When the NbRh4Al5 (110) surface [P4/mmm, tetragonal] (4.2 Å slab) is calculated with PET-MAD-S 1.6 (machine-learned potential), the E_surf is 2.08 J m⁻².

When Cs2SeTeS [Cc, monoclinic] is calculated with DFT (PBEsol), the CBM effective mass is 0.52 m_e.

We ran r2SCAN+rVV10 on the NiCu4Al5 (101) surface [P4/mmm, tetragonal] (5.8 Å slab) and found that its workfunction is 4.36 eV.

We ran SevenNet-0 (machine-learned potential) on Sr2MgSb2 [Cmc21, orthorhombic] (remark: without LO-TO splitting) and found that its highest-frequency Γ mode without LO–TO splitting is 216 1/cm.

When the (010) surface of Mg2La3Au3Sn [Amm2] (13.1 Å film) is calculated with DFT (PBEsol), the DOS near EF (about ±0.2 eV) is 0.783 states/eV per atom.

We ran BEEF-vdW on the (100) surface of Pt3Au2Cu4 [C2/m] (12.0 Å film) (remark: doubtful) and found that its DOS near EF (about ±0.2 eV) is 0.461 states/eV per atom.

We ran OFR2 on a Hg dopant on an Al site (Hg(Al)) (5-fold site) in Ca2Au4AgAl3 [C222, orthorhombic] (1 out of 9) (remark: doubtful: it includes the strain energy of another functional's geometry) and found that its substitutional energy is 0.82 eV.

We ran DFT (PBEsol) on the (010) surface of Pd3Sb2 [Ibam] (5.4 Å film) and found that its workfunction is 4.35 eV.

We ran DFT (PBEsol) on a neutral Hg-on-S antisite (site 1 of 2) in HgZn5S4Te2 [R3] (24-atom cell) and found that its average outward displacement of the defect's nearest neighbors is 0.215 angstrom and its maximum host-atom displacement Δr_max is 1.269 angstrom.

We ran SevenNet-l3i5 (machine-learned potential) on neutral Si on the Pd site (Si(Pd)) in HfPdSi [Pnma, orthorhombic] (24-atom cell, μi = μi(pure element)) and found that its formation energy E_f is 1.43 eV.

We ran r2SCAN+D3(BJ) on Ti substituting for Zr in ZrS3 [P21/m] (1 in 8) and found that its lattice parameter a is 5.119 angstrom, its b is 3.606 angstrom, its lattice parameter c is 8.972 angstrom, its average nearest-neighbor distance at the 8-coordinate dopant site is 2.541 angstrom and its change in cell volume per atom is -1.329 %.

When YFeF6 [Fm-3m, cubic] is calculated with TASK, the magnetic moment is 0.62 μ_B/atom.

When neutral Ru on the Rh site (Ru(Rh)) in YRuRh2C [P4/mmm, tetragonal] (supercell of 30 atoms) is calculated with DFT (PBEsol), the DOS near EF (about ±0.4 eV) is 0.522 states/eV per atom.

When the (100) surface of CaMgCu [Pbcm] (11.4 Å film) is calculated with DFT (PBEsol), the E_surf is 0.69 J m⁻².

We ran optB88-vdW on Zr4Pd3PtGe4 [Pm] and found that its DOS near EF (about ±0.4 eV) is 0.320 states/eV per atom.

When a Cr dopant on a Ca site (Cr(Ca)) in cubic CaF2 (1 out of 8) is calculated with DFT-LDA, the computed highest occupied to lowest unoccupied eigenvalue gap is 0.599 eV.

When TbCuSb2 [P4/nmm] is calculated with r2SCAN meta-GGA (remark: doubtful: it includes the strain energy of another functional's geometry), the heat of formation is -0.66 eV atom⁻¹.

We ran HSEsol on the Ga2S2Te (010) surface [Cc, monoclinic] (13.9 Å slab) and found that its electron affinity χ is 4.35 eV.

We ran PET-OMat-S (machine-learned potential) on neutral Zr on the Ti site (Zr(Ti)) (site 2 of 2) in HfZrTiN3 [P2/m, monoclinic] (24-atom cell, μi = μi(pure element)) and found that its formation energy E_f is -0.05 eV.

We ran DFT-LDA on a sheet of HfS2Cl2 [C2/m] (1 layer) and found that its valence band maximum below the vacuum level is 6.36 eV.

We ran MACE-MPA-0 (machine-learned potential) on InGeGaTe3 [P3m1, trigonal] and found that its bulk modulus is 42 GPa.

When the SnGe (001) surface [Pmma, orthorhombic] (film thickness: 18.5 Å, termination: H) is calculated with rSCAN, the computed band-gap energy is 0.00 eV.

When Cu2CdSnTe4 [I-42m, tetragonal] is calculated with mBEEF, the computed highest occupied to lowest unoccupied eigenvalue gap is 0.139 eV.

We ran HSE06 hybrid DFT on Ir2P3N [P21] and found that its density is 9.963 g/cm^3, its average nearest-neighbor distance ⟨dNN⟩ is 2.031 angstrom, its lattice parameter a is 5.507 angstrom, its b is 5.611 angstrom, its lattice parameter c is 5.651 angstrom and its β angle of the conventional unit cell is 110.3 deg.

When TlCdF2Br [P4mm, tetragonal] is calculated with r2SCAN+rVV10, the cell volume per atom is 23.6 Å3/atom.

We ran r2SCANh on cassiterite (SnO2) and found that its computed maximum bandgap in the neighbourhood of the Fermi energy is 2.799 eV and its computed highest occupied to lowest unoccupied eigenvalue gap is 2.799 eV. Experiment gives it a band gap of 3.5 eV (n-type electrode).

When Ti12PtIn3 [P4/mmm, tetragonal] is calculated with SG4, the DOS near EF (about ±0.4 eV) is 1.411 states/eV per atom.

When NbB3 [C2/c, monoclinic] is calculated with HSE03+SOC, the DOS near EF (about ±0.4 eV) is 0.205 states/eV per atom.

When the (11-20) surface of SrCuSb [P63/mmc] (6.7 Å film) is calculated with HSE06 hybrid DFT, the valence band maximum below the vacuum level is 4.18 eV.

When the (100) surface of CaRuSn [P4/nmm] (11.3 Å film) is calculated with BLYP, the workfunction is 3.29 eV.

We ran r2SCAN+D3(BJ) on neutral Te on the Cd site (Te(Cd)) in CdHg3Se3Te [R3m, rhombohedral] (supercell of 32 atoms) and found that its computed maximum bandgap in the neighbourhood of the Fermi energy is 0.210 eV and its computed highest occupied to lowest unoccupied eigenvalue gap is 0.000 eV.

When a neutral vacancy on the Pt sublattice (v(Pt)) in Hf2VPtN [P4/mmm, tetragonal] (30-atom cell, μi = μi(pure element)) is calculated with DFT (PBEsol) (remark: doubtful), the formation energy E_f is 4.33 eV.